Computed values

vdW-DF-C09 run on SrMg11Pt (C2/m), substitutional barium on the strontium site, sublattice concentration 1/4 finished: DOS within ~0.4 eV of E_F = 0.489 states/eV per atom
HSE03 run on Ge4C (P-1), substitutional indium on the germanium site (site 4 of 4), sublattice concentration 1/24 finished: DOS within ~0.4 eV of E_F = 0.066 states/eV per atom
optB88-vdW run on Zr6NiGa2 (P-62m) finished: DOS within ~0.4 eV of E_F = 1.101 states/eV per atom
hybrid DFT (HSE06) run on Ga6AlAsSb6 (R3m) finished: DOS within ~0.4 eV of E_F = 0.028 states/eV per atom
HISS run on SrRh6Sb3As (P-6m2) finished: DOS within ~0.4 eV of E_F = 0.325 states/eV per atom
hybrid DFT (HSE06) run on SrAgCuGe2 (I-4m2) finished: DOS within ~0.4 eV of E_F = 0.273 states/eV per atom
DFT (LDA) run on InGa2N2As (P3m1), neutral arsenic vacancy, 24-atom supercell finished: DOS within ~0.4 eV of E_F = 0.235 states/eV per atom
hybrid DFT (HSE06) run on ScPt3Al2 (P63/mmc), neutral scandium vacancy, 48-atom supercell finished: DOS within ~0.4 eV of E_F = 0.237 states/eV per atom